First-principles data

r2SCAN + spin-orbit coupling run on Y4MgSe7 (Cm), electrons as charge carriers (remark: The undoped crystal's own electrons and holes change the coefficient by 10 μV/K or more up to 10¹⁸ per cm³ at 900 K, and the second set's often at heavier doping and lower temperature too. Those values hang on the gap, and on giving electrons and holes the same relaxation time. r2SCAN usually makes a gap too narrow. HSE06 gives these bands a gap of 1.31 eV) finished: absolute Seebeck coefficient S(T = 600 K) at doping level N = 1e+18 cm⁻³ = -543 uV/K, absolute Seebeck coefficient S(T = 600 K) at doping level N = 1e+19 cm⁻³ = -346 uV/K, absolute Seebeck coefficient S(T = 600 K) at doping level N = 1e+20 cm⁻³ = -157 uV/K